DFT results

| crystal | system | theory | remark | shortest Ge-S bond distance (Ge coordination number 5) [angstrom] | max. Ge-S distance (Ge CN = 5) [angstrom] |
|---|---|---|---|---|---|
| an SnS-type monolayer of GeS | at -2% strain along the zigzag axis with the other axis held, relaxed from a polar start | r²SCAN+rVV10 | not checked against measurements | 2.39 | 3.46 |